Q: What does PBEsol+DMFT give for Co3Rh3W2 in No. 187?
A: The maximum PM-phase persistent d-shell moment is 0.356 μB and the max. d-shell μ_inst is 1.520 μB.

Q: What does PBEsol+DMFT give for the (110) surface plane of B2 GaRh in No. 221 (4.2 Å slab)?
A: The maximum PM-phase persistent d-shell moment is 0.069 μB, the max. d-shell μ_inst is 1.173 μB and the quasiparticle mass enhancement is 1.106.

Task: estimate the PBEsol+DMFT result for a Pd-for-Ca substitution (PdCa) in brownmillerite dicalcium aluminate (with 12.5% palladium).
Answer: maximum PM-phase persistent d-shell moment 1.690 μB and max. d-shell μ_inst 1.765 μB

Q: What does PBEsol+DMFT give for Pb3SnFe2 in No. 42?
A: The maximum PM-phase persistent d-shell moment is 2.272 μB and the max. d-shell μ_inst is 2.574 μB.

Q: What does PBEsol+DMFT give for the (311) surface plane of L12 Co3V (4.2 Å slab)?
A: The maximum PM-phase persistent d-shell moment is 0.578 μB, the max. d-shell μ_inst is 1.960 μB and the quasiparticle mass enhancement is 1.768.

Task: estimate the PBEsol+DMFT result for iron tetranitride in No. 2.
Answer: maximum PM-phase persistent d-shell moment 0.263 μB, max. d-shell μ_inst 1.334 μB and quasiparticle mass enhancement 1.465

Task: estimate the PBEsol+DMFT result for an Ir-for-Ru substitution (IrRu) in NiRuCa2Ge2 in No. 115 (1 out of 4).
Answer: maximum PM-phase persistent d-shell moment 0.104 μB and max. d-shell μ_inst 1.441 μB

Q: What does PBEsol+DMFT give for Rh2NiS4 in No. 141?
A: The maximum PM-phase persistent d-shell moment is 0.208 μB and the max. d-shell μ_inst is 1.206 μB.